First-principles data

formula & system & theory & remark & result \\
\hline
gas-phase reaction NH3 + SiF(OSiH3)3 → HF + Si(NH2)(OSiH3)3 & second reactant: a molecular model of a fluoride; surface modeled: silica & transition-state theory with Eckart tunneling on PW6B95-D3(BJ)//ωB97X-D3(BJ) & not checked against measurements & log10 of the high-pressure-limit rate constant (cm³ molecule⁻¹ s⁻¹) at 100 °C -27.5; log10 of the high-pressure-limit rate constant (cm³ molecule⁻¹ s⁻¹) at 200 °C -24.6; log10 of the high-pressure-limit rate constant (cm³ molecule⁻¹ s⁻¹) at 300 °C -22.7; log10 of the high-pressure-limit rate constant (cm³ molecule⁻¹ s⁻¹) at 400 °C -21.4 \\
reaction Ti(SiH3)4(g) → Ti(SiH3)3(g) + SiH3(g) & - & CCSD(T)//ωB97X-D3(BJ) & not checked against measurements & bond strength (BDE, 0 K) 1.88 eV \\
bare TiN(100) & reaction [C4H9S]* + SiH2I2 → I* + [C4H9S]SiH2I at a full inhibitor layer of butanethiol (bound by BuSH → C4H9S* + ½ H2; 5.6 per nm²), 1.78 nm² cell & rev-vdW-DF2//r2SCAN+rVV10 & not checked against measurements; other bonds change too; the reference layer relaxed to a lower form & final-state energy with products adsorbed, relative to reactants at infinite separation 0.13 eV; overall reaction energy, separated reactants to separated products 0.60 eV \\
formation of surface-bound ethylcyclopentadienyl and SiCl3 from adsorbed cyclo[C(CH2CH3)(SiCl3)CHCHCHCH] on the Si termination of NiSi2(111) & - & rev-vdW-DF2 & not checked against measurements & reaction energy at infinite separation of the adsorbed species -0.88 eV \\
MoO/MoSi2(110) (tetragonal phase, Mo/Si-terminated) & - & RPBE//rev-vdW-DF2 & the same calculation in rev-vdW-DF2 missed its lab check & formation energy (reference species: Mo(s), H2O(g), H2(g)) 0.93 eV \\
gaseous Al(CH3CH(CH3)O)(C2H5)(CH3) & - & ωB97X-D3(BJ) & - & total dipole moment 0.93 D \\
gas-phase reaction SiH2(NMe2)2 + NH3 → SiH(NH2)(NMe2)2 + H2 & - & ωB97M(2)//PBE0-D3(BJ) & - & ΔH(298 K) of reaction -56.9 kJ mol⁻¹ \\
hydrogen-occupied oxygen vacancy (one H) in a-In-Ga-Zn-O, metal atomic ratio In:Ga:Zn = 5:1:3 & averaged across sites & HSE06 (relaxed in HSE06) & a learned potential made the glass; not checked against measurements; leaves out levels buried in the valence band, so may be too shallow; some of its traps are shallow in r2SCAN, and may ionise in a larger cell & position of the filled Kohn-Sham defect state relative to the CBM, q = -1 -0.78 eV \\
Si_ad on free-standing ML 2H-MoTe2 & - & hybrid DFT (HSE06) & the same atoms are lower as another defect; may be a broken-symmetry spin state; such sites, shapes and spins missed their lab check & net magnetic moment from spin at q = +1 1 μ_B; net magnetic moment from spin at q = -1 1 μ_B \\
clean Cu(111) & Cl atom (bonded to 3 Cu of the surface; one of 3 alike) of reacted PCl3 (split into P (on Cu) and 3 × Cl (on Cu)), surface concentration Γ = 1.14 nm⁻² & PBEsol ΔSCF on r2SCAN+rVV10 geometries & its lab check passed, but had no case like this; other products may be lower & binding energy of the Cl 2p3/2 photoemission line (zero at the Fermi level, calibrated using one measured line) 198.33 eV \\
Ru(0001) slab with an ordered (2×2) overlayer of O adatoms in threefold hcp positions (¼ monolayer) & C atom (bonded to 3 H and N; 1.9 Å above the adsorbate-free surface's top heavy atom; one of 7 alike) of intact adsorbed Sn(NMe2)4, surface concentration Γ = 0.99 nm⁻² & r2SCAN ΔSCF on r2SCAN+rVV10 geometries & not checked against measurements; at best metastable, as a reacted form is lower; a bond of the surface opens & C 1s binding energy shift with respect to C bound to 3 H and one N in gas-phase TDMASn after adding the work function of the adsorbate-free surface -1.37 eV; initial-state C 1s binding-energy shift vs. C bound to 3 H and N in Sn(NMe2)4(g), with the adsorbate-free surface's work function added 0.77 eV; final-state (screening) part of the C 1s shift (relative to C bonded to 3 H and N in gaseous Sn(NMe2)4, after adding the adsorbate-free surface's work function) -2.14 eV \\
anatase TiO2 supercell of 8 formula units with 2 In and 1 W substituting for Ti & most stable configuration found, fully relaxed cell, P1 symmetry, ideal anatase axes with a ≤ b & PBEsol on r2SCAN+rVV10 geometries & not checked against measurements & average tungsten Born charge along a 6.48 e; ⟨Z*bb⟩ of W 6.46 e; Born effective charge along c averaged over all W ions 7.19 e; average oxygen Born charge along a -2.82 e; ⟨Z*bb⟩ of O -2.77 e; Born effective charge along c averaged over all O ions -2.52 e \\
P at the Cu/TiN coincidence phase boundary with (111) planes facing each other and N-terminated TiN & 0.66 nm² of interface per solute atom, surface cell ratio 4:3, relative rotation 30°, residual TiN strain -2.4% / -2.4% & DFT (r2SCAN) & not checked against measurements; an idealized interface, with no sites tried inside the TiN & minimum segregation energy over all sites, relative to a substitutional site in bulk Cu (negative if bound) -0.22 eV \\
an isolated pair of neutral Mg and Pd atoms & lowest electronic state found, relative to the separate atoms & scalar-relativistic r2SCAN & not checked against measurements & interaction energy at a separation of 1.8 Å 0.345 eV; interaction energy at a separation of 2 Å -1.230 eV; interaction energy at a separation of 2.2 Å -1.745 eV \\
Si3N4/GaN stack with interfaces on the polar GaN faces & Si atom (bonded to 3 N at 1.73 to 2.10 Å and 1 Ga at 2.52 Å; 2.5 Å from the defect's centre; 1.7 Å into the amorphous Si3N4 from the interface at the Ga face (0001) of GaN) at a Ga dangling bond (backed by three N) (charge -1; 0.5 Å into the GaN from the interface at the Ga face (0001) of GaN) in a stack & r2SCAN ΔSCF on HSE06 geometries & atoms' shifts narrowly missed their lab check; one small model of the interface; the defect has rebonded away from its first site; the frozen core made Si's shifts 12% too large in test molecules & change in the same atom's Si 2p binding energy on introducing the defect -1.46 eV \\
wet chemical oxidation of the Si-Si bond in silicon (cluster model SiH(SiH3)(OH)-SiH3) by aqueous HO2⁻ & explicit solvation by 3 extra waters, 1 molar etchant, oxidation in more than one elementary step & r2SCAN-D4/SMD//B3LYP-D4 & this method missed its lab check & Gibbs energy of activation at 25 °C taken as the largest increase from the reactants or any preceding minimum 33.1 kJ mol⁻¹; log₁₀(k_TST/s⁻¹) per bond (25 °C, [etchant] = 1 M) 7.0 \\